{"compound": "otherwise Cl-covered Si(001)-2×1", "system": "band of the bend of SiH bonded to two Cl and Si (the lower in wavenumber of 2 such; one mode per cell) at the reacting site after the step SiHCl3(g) → SiHCl2* + Cl* (at the two atoms of one dimer (bare Si and bare Si)), 2.4 nm² cell", "method": "PBEsol", "remark": "not checked against measurements; the product may have lower forms", "infrared intensity (per cell, field normal to the surface) [km/mol]": 44}
{"compound": "amorphous In-Ga-Zn oxide (In:Ga:Zn = 3:1:1)", "system": "Ga atom (with a share of the trapped electrons; neighbours O at 1.84, 1.87 and 1.87 Å; nearest metal In at 2.60 Å; 3.5 Å from the defect) at an O vacancy holding one H (charge -1; as H on metal; the missing O was bonded to 4 In; nearest metals In at 2.2 Å, In at 2.3 Å, In at 2.5 Å, In at 2.6 Å and Ga at 3.5 Å)", "method": "HSE06 on r²SCAN geometries", "remark": "such values missed their lab check; a learned potential made the glass; it may ionize in a larger cell; metals trap two of the electrons, and in HSE06 such forms are almost never as stable as charge +1; the sign means little, as η is near 1", "quadrupole coupling C_Q of ⁷¹Ga [MHz]": -18.0, "field-gradient asymmetry η": 0.96}
{"compound": "rock-salt TaC", "space_group": "Fm-3m", "system": "F migration by the interstitial mechanism, path: the lowest for long-range travel", "method": "r2SCAN", "remark": "not checked against measurements", "migration barrier [eV]": 1.16, "migration volume (positive if pressure raises the barrier) [Å³]": 0.9, "slope of the migration barrier with tensile biaxial strain in the (001) plane [meV/%]": -31, "slope of the migration barrier with tensile strain under uniaxial stress along [100] [meV/%]": -13}
{"compound": "adsorbed (CH3)2NNH2 on Rh(111) with preadsorbed Cl at 6.0 atoms/nm²", "system": "lateral cell area: 1.01 nm²", "method": "r²SCAN+rVV10//rev-vdW-DF2", "remark": "the same calculation in rev-vdW-DF2 missed its lab check on clean surfaces; the slab's lower magnetic state isn't used", "adsorption energy (negative if bound) [eV]": -1.79, "change in adsorption energy from the clean surface (positive if weaker) [eV]": 0.20}
{"compound": "N on O's site with added H near the interface of amorphous Al2O3 on amorphous InGaZnO4", "system": "6.6 Å into the amorphous InGaZnO4 from interface 2", "method": "HSE06", "remark": "one site in one model; includes a wider rearrangement of the stack; its depth differs with its charge; not checked against measurements", "binding energy (positive if bound) relative to a free H atom (charge +1 before and after) [eV]": 3.97}
{"compound": "slab model of the tetragonal Hf0.5Zr0.5O2 (001) surface (P42/nmc, free-standing, 8 cation layers)", "system": "indices in the a, b, c = 3.6, 3.6, 5.2 Å setting, Hf/Zr alternating plane by plane, after adsorption of 2 H2O per side per 26 Å² cell", "method": "r²SCAN+rVV10", "remark": "not checked against measurements", "energy of the crystal that it was cut from relative to the bulk monoclinic (P21/c) phase [meV per cation]": 94.5}
{"compound": "the aqueous cleavage of the Si-O bond of Si(OSiH3)(OH)2-OSiH3 (a cluster model of SiO2) by F⁻", "system": "6 further explicit waters, etchant at 1 mol/L, associative path", "method": "B3LYP-D4/C-PCM", "remark": "this method missed its lab check", "Gibbs energy rise at 25 °C (between the two points that set ωB97M-V's barrier) [kJ/mol]": 62.1}
{"compound": "α-quartz SiO2(0001) with 9.7 geminal silanols per nm²", "system": "C atom (bonded to 2 H, and to O and Si of the surface) of intact adsorbed CH2, coverage 0.70 per nm²", "method": "HSE06 ΔSCF on r²SCAN+rVV10 geometries", "remark": "its lab check passed, but had no case like this; at best metastable, as a reacted form is lower", "core-level C 1s binding energy (from the vacuum level of the adsorbate-free surface, calibrated to one measured line) [eV]": 291.70}
{"compound": "AlCl2I adsorbed on Al/Cu-terminated η2-CuAl(001) (axes b < c < a)", "method": "RPBE//rev-vdW-DF2", "remark": "the same calculation in rev-vdW-DF2 missed its lab check", "adsorption energy (negative if bound) [eV]": -1.39, "formation energy (against Al(s), HCl(g), HI(g) and H2(g)) [eV]": -4.20}
{"compound": "gas-phase ligand exchange Ni(acac)2 + AlI3 → Ni(acac)I + Al(acac)I2", "system": "acac: acetylacetonate", "method": "ωB97X-D3(BJ)", "Al-I distance (reacting bond in the second reactant) [Å]": 2.43, "Al-I Mayer bond order (reacting bond in the second reactant)": 1.29, "Hirshfeld charge on the Al in the second reactant [e]": 0.35}
{"compound": "a single Mo adatom on Al(111) under 3% of biaxial compression", "method": "PBEsol", "remark": "not checked against measurements; the adatom is metastable, as it's lower once it enters or rearranges the surface; functionals disagree on its spin", "hopping diffusion barrier in the easiest direction [eV]": 0.441, "barrier for exchange with a surface atom [eV]": 0.909}
{"compound": "reaction of water with Si(SiH3)3-Cl (a cluster model for silicon previously etched with a halogen) that breaks the Si-Cl bond in aqueous solution", "system": "no added explicit waters, c(etchant) = 1 mol dm⁻³, adduct-free direct pathway", "method": "ωB97M-V/SMD//B3LYP-D4", "remark": "this method missed its lab check", "electronic energy of the reactant complex relative to the separated reactants [kJ/mol]": -15.1, "electronic energy of the transition state relative to the separated reactants (Si-O forms, Si-Cl breaks and H transfer) [kJ/mol]": 68.7, "electronic energy of the product complex relative to the separated reactants [kJ/mol]": 17.3}
{"compound": "a free-standing (-111) film of 6 cation layers cut from monoclinic (P21/c) ZrO2", "system": "bare, doped with 2 Lu for Zr and 1 O vacancy per 44 Å² cell, dopants in the second cation layer", "method": "r²SCAN on r²SCAN+rVV10 geometries", "remark": "the same calculation in r2SCAN+rVV10 missed its lab check; includes a move of the O vacancy to the surface", "segregation energy from the film's middle (negative if favorable) [eV per Lu]": -0.501}
{"compound": "gas-phase oxidative-addition pathway from IrCl(CO)3 + CH3CH2I to Ir(C2H5)ClI(CO)3", "method": "ωB97X-D3(BJ)", "C-I distance (broken bond, in the product) [Å]": 3.34, "C-I Mayer bond order (broken bond, in the product)": 0.05, "Ir-C distance (new bond in the product) [Å]": 2.13, "Ir-C Mayer bond order (new bond in the product)": 0.80, "Ir-I distance (new bond in the product) [Å]": 2.66, "Ir-I Mayer bond order (new bond in the product)": 0.76}
{"compound": "diffusion of carbon along the Σ3 (111)[1-10] symmetrical tilt grain boundary in face-centered cubic copper", "method": "r2SCAN", "remark": "this method missed its lab check", "migration barrier of the interstitial C (along [1-10]) [eV]": 0.97, "migration barrier of the interstitial C (along [11-2]) [eV]": 0.97}
{"compound": "amorphous Ga2O3", "system": "O atom (bonded to 3 Ga at 1.83 to 2.01 Å), defect-free, quenched sample 5", "method": "LAK on r²SCAN geometries", "remark": "such values missed their lab check; a learned potential made the glass", "quadrupole coupling C_Q of ¹⁷O [MHz]": 5.52}